Calculated properties

We ran BEEF-vdW on ZnSiO3 (space group P-1) and found that its arithmetic mean of the Voigt and Reuss shear moduli is 29.70 GPa, its VRH Young's modulus is 78.14 GPa, its Poisson's ratio (Hill) is 0.315, its longitudinal sound velocity vl (polycrystalline) is 5.520 km/s and its isotropic aggregate VS is 2.867 km/s.
We ran GFN1-xTB (tight binding) on Nb7Au (space group P4/mmm, tetragonal) and found that its arithmetic mean of the Voigt and Reuss shear moduli is 39.01 GPa, its VRH Young's modulus is 105.2 GPa, its elastic stiffness c11 is 136.6 GPa, its elastic stiffness c12 is 94.26 GPa, its elastic stiffness c13 is 107.9 GPa and its elastic stiffness c33 is 150.3 GPa.
We ran PET-OMAD-S (machine-learned potential) on PtZn3 (space group Pmm2, orthorhombic) and found that its arithmetic mean of the Voigt and Reuss shear moduli is 57.92 GPa, its VRH Young's modulus is 153.2 GPa, its Poisson's ratio (Hill) is 0.323, its longitudinal sound velocity vl (polycrystalline) is 4.350 km/s, its isotropic aggregate VS is 2.224 km/s and its θD from the mean sound velocity is 308.8 K.
We ran MACE-MPA-0 (machine-learned potential) on Ba4Ge3O10 (space group I4/mmm, tetragonal) and found that its arithmetic mean of the Voigt and Reuss shear moduli is 67.16 GPa, its VRH Young's modulus is 168.7 GPa, its elastic stiffness c11 is 180.1 GPa, its elastic stiffness c12 is 81.68 GPa, its elastic stiffness c13 is 80.14 GPa and its elastic stiffness c33 is 192.9 GPa.
We ran PET-OMat-S (machine-learned potential) on Rb3TaSeTe3 (space group R3m, rhombohedral) and found that its arithmetic mean of the Voigt and Reuss shear moduli is 4.84 GPa, its VRH Young's modulus is 12.64 GPa, its elastic stiffness c11 is 16.62 GPa, its elastic stiffness c12 is 6.69 GPa, its elastic stiffness c13 is 8.01 GPa and its elastic stiffness c33 is 20.21 GPa.
When MgCd2BeTe4 (space group Pm, monoclinic) is calculated with PET-MAD-S 1.6 (machine-learned potential), the arithmetic mean of the Voigt and Reuss shear moduli is 15.95 GPa, the VRH Young's modulus is 42.30 GPa, the Poisson's ratio (Hill) is 0.326, the longitudinal sound velocity vl (polycrystalline) is 3.483 km/s, the isotropic aggregate VS is 1.771 km/s and the θD from the mean sound velocity is 187.4 K.
When ZnGa2Se3Te (space group P1) is calculated with PET-OMAD-S (machine-learned potential), the arithmetic mean of the Voigt and Reuss shear moduli is 24.68 GPa, the VRH Young's modulus is 61.01 GPa, the largest normal-mode wavenumber at the simulation cell's Brillouin-zone center is 240.9 cm-1, the Poisson's ratio (Hill) is 0.236, the longitudinal sound velocity vl (polycrystalline) is 3.641 km/s and the isotropic aggregate VS is 2.140 km/s.
When CuHg2GaS4 (space group I-4, tetragonal) is calculated with DFT (r2SCAN), the arithmetic mean of the Voigt and Reuss shear moduli is 24.08 GPa, the VRH Young's modulus is 64.83 GPa, the elastic stiffness c11 is 91.60 GPa, the elastic stiffness c12 is 62.03 GPa and the elastic stiffness c13 is 60.07 GPa.
We ran PET-OMAD-S (machine-learned potential) on TiNbPd4 (space group Pmmm, orthorhombic) and found that its arithmetic mean of the Voigt and Reuss shear moduli is 65.97 GPa, its VRH Young's modulus is 177.3 GPa, its Poisson's ratio (Hill) is 0.344, its longitudinal sound velocity vl (polycrystalline) is 5.158 km/s, its isotropic aggregate VS is 2.514 km/s and its θD from the mean sound velocity is 340.8 K.
We ran PET-MAD-S 1.6+D3(BJ) (machine-learned potential) on Cs4K2Rb2SeS3 (space group Fmm2, orthorhombic) and found that its arithmetic mean of the Voigt and Reuss shear moduli is 5.37 GPa, its VRH Young's modulus is 14.57 GPa, its largest normal-mode wavenumber at the simulation cell's Brillouin-zone center is 175.4 cm-1, its energy relative to the composition-weighted average of Cs2KRbS2 and Cs2KRbSe2 in their P-4m2 forms is 2.087 meV per atom, its Poisson's ratio (Hill) is 0.357 and its longitudinal sound velocity vl (polycrystalline) is 2.745 km/s.
When In3P2As (space group P63mc, hexagonal) is calculated with GFN1-xTB (tight binding), the arithmetic mean of the Voigt and Reuss shear moduli is 21.25 GPa, the VRH Young's modulus is 57.28 GPa, the elastic stiffness c11 is 92.24 GPa, the elastic stiffness c12 is 49.93 GPa, the elastic stiffness c13 is 41.50 GPa and the elastic stiffness c33 is 115.5 GPa.
When YRh2Sn (space group I4/mmm, tetragonal) is calculated with PET-MAD-S 1.6 (machine-learned potential) (remark: doubtful: it relaxed to a cell whose proportions differ from the given one's by over 8%), the arithmetic mean of the Voigt and Reuss shear moduli is 26.83 GPa, the VRH Young's modulus is 75.77 GPa, the elastic stiffness c11 is 203.5 GPa, the elastic stiffness c12 is 86.71 GPa, the elastic stiffness c13 is 138.2 GPa and the elastic stiffness c33 is 155.6 GPa.
When BeAlSiP3 (space group Cc) is calculated with PET-OMat-S+D3(BJ) (machine-learned potential), the arithmetic mean of the Voigt and Reuss shear moduli is 58.81 GPa, the VRH Young's modulus is 145.8 GPa, the largest normal-mode wavenumber at the simulation cell's Brillouin-zone center is 598.5 cm-1, the Poisson's ratio (Hill) is 0.239, the longitudinal sound velocity vl (polycrystalline) is 8.316 km/s and the isotropic aggregate VS is 4.868 km/s.
When Cs2AuCl (space group R3m, rhombohedral) is calculated with DFT-PBEsol, the arithmetic mean of the Voigt and Reuss shear moduli is 4.99 GPa, the VRH Young's modulus is 13.17 GPa, the elastic stiffness c11 is 16.00 GPa, the elastic stiffness c12 is 9.06 GPa and the elastic stiffness c13 is 9.34 GPa.
We ran PET-OMAD-S (machine-learned potential) on LuTiGe4 (space group Amm2, orthorhombic) and found that its arithmetic mean of the Voigt and Reuss shear moduli is 58.87 GPa, its VRH Young's modulus is 146.0 GPa, its Poisson's ratio (Hill) is 0.240, its longitudinal sound velocity vl (polycrystalline) is 4.603 km/s, its isotropic aggregate VS is 2.693 km/s and its θD from the mean sound velocity is 342.4 K.
When Mg4RhCu3 (space group P4/mmm) is calculated with PET-MAD-S 1.6 (machine-learned potential), the arithmetic mean of the Voigt and Reuss shear moduli is 33.16 GPa, the VRH Young's modulus is 88.03 GPa, the elastic stiffness c11 is 159.5 GPa, the elastic stiffness c12 is 19.82 GPa, the elastic stiffness c13 is 75.74 GPa and the elastic stiffness c33 is 103.1 GPa.